First-principles data

MACE-MPA-0+D3(BJ) (machine-learned potential) run on C4 Ca2 N4 S1 Se3 in P1 (remark: doubtful: the cell and its end members may not have kept one structure) finished: energy of mixing ΔE_mix (reference states: CaC2N2S2 and CaC2N2Se2, both in space group C2/c) = 2.238 meV atom⁻¹